- In$_{6}$WO$_{12}$ [R$\bar{3}$]: DFT (r2SCAN) static permittivity 35.5
- HfTi$_{3}$N$_{4}$Br$_{4}$ [Pm]: rVV10 bulk modulus 55 GPa
- IrPdSi$_{2}$ [Pmc2$_{1}$]: HISS volume 14.2 Å³/atom
- AuCuAl$_{2}$O$_{4}$ [P$\bar{6}$m2], P = 4 GPa: DFT-PBEsol calculated smallest direct gap 1.838 eV